First-principles data

a regular Si-O bond near the interface of nitrided SiO2 on 4H-SiC(11-20), 0.7 Å into the amorphous SiO2 from interface 1, total charge 0, reaction: Si-O + HF → Si-F + H-O / RPBE + transition-state theory with a kT/h prefactor (remark: one path at one site in one model; an end point may not be fully relaxed; not checked against measurements) / decadic logarithm of the forward rate constant in 1/s, corrected for zero-point energy, at 125 °C: 0.5 / decadic logarithm of the forward rate constant in 1/s, corrected for zero-point energy, at 400 °C: 5.8
Si(110)/SiO2 interface, Si dangling bond (backed by three Si, a centre of the Pb family) near the interface, 0.9 Å into the Si from interface 1, total charge 0, reaction: Si• + HF → Si-F + H / RPBE + transition-state theory with a kT/h prefactor (remark: one path at one site in one model; the released atom ends up bonded, not free; not checked against measurements) / decadic logarithm of the forward rate constant in 1/s, corrected for zero-point energy, at 125 °C: 4.3 / decadic logarithm of the forward rate constant in 1/s, corrected for zero-point energy, at 400 °C: 8.0 / log10(k_rev/s⁻¹) with zero-point energy correction at 125 °C: -0.4 / log10(k_rev/s⁻¹) with zero-point energy correction at 400 °C: 5.3